Computed values

bare θ-TaN(0001), ending in Ta, Mo atom (in F4Mo; bonded to 4 F, and to Ta of the surface) of reacted MoF6 (split into F4Mo (on Ta) and 2 × F (on Ta)), surface concentration Γ = 1.12 nm⁻² by r2SCAN ΔSCF on r2SCAN+rVV10 geometries (remark: its lab check passed, but had no case like this; the surface is metastable, as it has a lower form; its calibration, in a metal, may not carry over; other products may be lower; less sure for a transition metal in a compound) => core-level Mo 3d5/2 binding energy (from the Fermi level, calibrated to one measured line) 229.22 eV
Mo(110) (clean surface), surface Mo atom (bonded to H and 10 Mo; level with the adsorbate-free surface's top heavy atom; one of 2 alike) beside reacted SiH2(NEt2)2 (split into C8H21N2Si (on Mo) and H (on Mo)), surface concentration Γ = 0.65 nm⁻² by r2SCAN ΔSCF on r2SCAN+rVV10 geometries (remark: its lab check passed, but had no case like this; other products may be lower) => core-level Mo 3d5/2 binding energy (from the Fermi level, calibrated to one measured line) 227.67 eV, core-level Mo 3d5/2 binding-energy shift (relative to the substrate's own line) -0.23 eV, initial-state part of the Mo 3d5/2 shift (relative to the substrate's own line) -0.12 eV, final-state (screening) part of the Mo 3d5/2 shift (relative to the substrate's own line) -0.11 eV
(101) surface of α-cristobalite SiO2 with a single-silanol density of 4.9 nm⁻², Mo atom (in C6H18MoN3; bonded to 3 N, and to O of the surface) of the adsorbed product of the step O-H* + Mo(NMe2)4 → O-Mo(NMe2)3* + HNMe2, surface concentration Γ = 0.61 nm⁻² by PBEsol ΔSCF on r2SCAN+rVV10 geometries (remark: its lab check passed, but had no case like this; its calibration, in a metal, may not carry over; the product may have lower forms; less sure for a transition metal in a compound) => core-level Mo 3d5/2 binding energy (from the vacuum level of the adsorbate-free surface, calibrated to one measured line) 234.29 eV
monoclinic HfO2(010) sandwiched between Mo(110) electrodes, Mo atom (bonded to 1 N at 2.08 Å and 9 Mo at 2.60 to 3.19 Å; bonded to the added N; in the electrode's outer plane) at N on O's site (1.4 Å outside the electrode's outer plane) in a stack by PBEsol ΔSCF on r2SCAN geometries (remark: atoms' shifts narrowly missed their lab check; one small model of the interface) => core-level Mo 3d5/2 binding energy (from the Fermi level, calibrated to one measured line) 227.90 eV, core-level Mo 3d binding-energy shift (relative to the mean line inside the electrode without the defect) -0.29 eV, initial-state part of the Mo 3d shift (relative to the mean line inside the electrode without the defect) -0.29 eV, final-state (screening) part of the Mo 3d shift (relative to the mean line inside the electrode without the defect) 0.00 eV